Crystal; Symmetry; Case; Theory; Result
niobium hafnium tantalum carbide NbHfTaC3; Imm2, #44; in the VHfTaC3 lattice; DFT-PBEsol; resistivity at 300 K 13.1 μΩ cm
Rb2LiIrI4Br2; C2/m, #12; -; DFT (LDA); hole mass (harmonic mean over directions) 1.839 m_e